Calculated properties

Calculations on a C atom (in C8H23N4Ta; bonded to 2 H and N) of the adsorbed product of the step O-Ta(NMe2)4* + H → O-Ta(NMe2)3(NMeCH2)* + H2 (earlier: Ta(NMe2)5 binds at O-H and loses NMe2 as HNMe2) on α-cristobalite SiO2(101) with 4.9 single silanols per nm² (coverage 0.61 per nm²) with r²SCAN ΔSCF on r²SCAN+rVV10 geometries (remark: its lab check passed, but had no case like this; the product may have lower forms) yield a BE(C 1s) relative to E<sub>vac</sub> of the surface prior to adsorption (single-line experimental calibration) of 289.86 eV.

Calculations on a C atom (bonded to 3 H and Si; one of 6 alike) of intact adsorbed SiMe3(NHSiMe3) on bare Si0.5Ge0.5(100), with buckled dimers (p(2×2)) (coverage 0.82 per nm²) with PBEsol ΔSCF on r²SCAN+rVV10 geometries (remark: its lab check passed, but had no case like this; one random arrangement of the alloy) yield a BE(C 1s) relative to E<sub>vac</sub> of the surface prior to adsorption (single-line experimental calibration) of 289.69 eV.

Calculations on a C atom (in CH3; bonded to 3 H, and to Zn of the surface) of the adsorbed product of the step InMe3 → InMe2* + Me* on bare wurtzite ZnO(10-10) (coverage 0.75 per nm²) with PBEsol ΔSCF on r²SCAN+rVV10 geometries (remark: its lab check passed, but had no case like this; the product may have lower forms) yield a BE(C 1s) relative to E<sub>vac</sub> of the surface prior to adsorption (single-line experimental calibration) of 288.00 eV.

Calculations on a C atom (bonded to 3 H and Al; one of 2 alike) of intact adsorbed AlMe2(OiPr) on OH/NH-terminated β-Si<sub>3</sub>N<sub>4</sub>(0001) with 6.0 OH nm⁻² and 6.0 NH nm⁻² (adsorption density 0.67 nm⁻²) with PBEsol ΔSCF on r²SCAN+rVV10 geometries (remark: its lab check passed, but had no case like this; the surface is metastable, as it has a lower form) yield a BE(C 1s) relative to E<sub>vac</sub> of the surface prior to adsorption (single-line experimental calibration) of 288.52 eV.

Calculations on a C atom (bonded to 3 H and C; C-C 1.48 Å) of intact adsorbed acetylacetone (enol) on aminated m-HfO<sub>2</sub>(001) with 3.8 bridging NH<sub>2</sub>/nm² and 3.8 bridging OH/nm² (adsorption density 0.95 nm⁻²) with PBEsol ΔSCF on r²SCAN+rVV10 geometries (remark: its lab check passed, but had no case like this; the surface is metastable, as it has a lower form; at best metastable, as a reacted form is lower) yield a BE(C 1s) relative to E<sub>vac</sub> of the surface prior to adsorption (single-line experimental calibration) of 290.92 eV.

With HSE06 ΔSCF on r²SCAN+rVV10 geometries, we obtain for a C atom (in C10H14IrO4; bonded to 3 H and C; C-C 1.50 Å; one of 2 alike) of the adsorbed product of the step O-H* + Ir(acac)3 → O-Ir(acac)2* + Hacac on hydroxylated α-Al<sub>2</sub>O<sub>3</sub>(0001) (15.3 bridging OH/nm²) (adsorption density 0.73 nm⁻²) (remark: its lab check passed, but had no case like this; the product may have lower forms) a BE(C 1s) relative to E<sub>vac</sub> of the surface prior to adsorption (single-line experimental calibration) of 289.59 eV.

With PBEsol ΔSCF on r²SCAN+rVV10 geometries, we obtain for a C atom (in C2H5; bonded to 3 H and C; 2.4 Å above the adsorbate-free surface's top heavy atom) of reacted AlEt3 (split into C2H5Al (on Ga and N) and 2 × C2H5 (on Ga)) on clean GaN(10-10) surface (adsorption density 1.01 nm⁻²) (remark: its lab check passed, but had no case like this; other products may be lower) a BE(C 1s) relative to E<sub>vac</sub> of the surface prior to adsorption (single-line experimental calibration) of 289.50 eV.

Calculations on a C atom (bonded to H and 2 C, and to Mo of the surface; one of 2 alike) of intact adsorbed Ru(EtCp)2 on clean (110) surface of molybdenum (adsorption density 0.89 nm⁻²) with PBEsol ΔSCF on r²SCAN+rVV10 geometries (remark: its lab check passed, but had no case like this; partly dissociated, with a bond stretched by over 18%) yield a C 1s binding energy (referenced to the Fermi level, calibrated to one measured line) of 283.87 eV.

Calculations on a C atom (in C4H12NSi; bonded to 3 H and C; one of 2 alike) of the adsorbed product of the step Ge-H* + SiH2(NEt2)2 → Ge-SiH2(NEt2)* + HNEt2 on H/Ge(100)-(2×1) (1 ML, one H per dimer atom) (adsorption density 0.78 nm⁻²) with HSE06 ΔSCF on r²SCAN+rVV10 geometries (remark: its lab check passed, but had no case like this; the product may have lower forms) yield a BE(C 1s) relative to E<sub>vac</sub> of the surface prior to adsorption (single-line experimental calibration) of 289.48 eV.

Calculations on a C atom (in C8H13Pt; bonded to 3 H and C) of the adsorbed product of the step Pt(MeCp)Me3 → Pt(MeCp)Me2* + Me* on clean (111) surface of rhodium (adsorption density 1.01 nm⁻²) with r²SCAN ΔSCF on r²SCAN+rVV10 geometries (remark: its lab check passed, but had no case like this; the product may have lower forms) yield a C 1s binding energy (referenced to the Fermi level, calibrated to one measured line) of 284.54 eV.

With r²SCAN ΔSCF on r²SCAN+rVV10 geometries, we obtain for a C atom (in C2H3O2; bonded to 2 O and C, and to C of the surface) of reacted acetic acid (split into C2H3O2 (on C) and H (on C)) on clean, symmetrically dimerized (2×1) diamond(100) surface (adsorption density 0.99 nm⁻²) (remark: other products may be lower) a BE(C 1s) relative to E<sub>vac</sub> of the surface prior to adsorption (single-line experimental calibration) of 293.17 eV, a C 1s relative binding energy (substrate line set to zero) of 2.22 eV, a C 1s initial-state shift vs. the substrate line of 1.69 eV and a C 1s XPS shift due to final-state effects, measured from the substrate's own peak of 0.53 eV.

Calculations on a C atom (bonded to 3 H and C) of intact adsorbed EtSH on bare 4H-SiC(11-20) (coverage 0.93 per nm²) with HSE06 ΔSCF on r²SCAN+rVV10 geometries (remark: its lab check passed, but had no case like this; at best metastable, as a reacted form is lower) yield a BE(C 1s) relative to E<sub>vac</sub> of the surface prior to adsorption (single-line experimental calibration) of 290.70 eV and a C 1s relative binding energy (substrate line set to zero) of 2.80 eV.